First-principles data

vdW-DF-cx gives Zn3Al (Cmmm, no. 65) a bulk modulus of 81 GPa.

HSEsol gives MgTlBi (F-43m, no. 216) an electron band mass of 0.15 m_e.

AFQMC predicts that MgGa2SnN4 (I-42m, no. 121) has a cohesive energy of 4.333 eV per atom.

SCAN+rVV10 gives Pt6ZnGa (Cmmm, no. 65) a calculated bandgap energy of 0.00 eV.

rVV10 predicts that CrO2 (R3m, no. 160) (remark: doubtful: the gap is so narrow that the bands may be crossed or inverted) has a calculated lowest direct band-gap energy E_dir of 1.245 eV.

optB88-vdW predicts that InTi3Ag2 (P4/mmm) has a DOS near EF (about ±0.4 eV) of 1.200 states/eV per atom, a spin polarisation in the vicinity of the Fermi level of 0.81 % and a maximum site-projected spin moment of 0.731 μ_B.

rev-vdW-DF2 predicts that CaZr2Ir2 (I4/mmm, no. 139) (-1.5% biaxial strain in the (001) plane) has a V/N of 22.2 Å³/atom.

AM05 predicts that Mg2Hg4Se5S (Cm, no. 8) (+1.5% biaxial strain in the (100) plane) has a calculated lowest direct band-gap energy E_dir of 0.221 eV.